Simulation summary

TASK run on C substituting for N near the SiO2/GaN interfaces on both polar faces, 3.9 Å inside GaN from interface 1, SiO2/GaN on the (0001) Ga face (remark: one site in one model; one charge is only metastable; the same calculation in HSE06 missed its lab check) finished: E(+1/0) − EV, with EV of GaN = -0.15 eV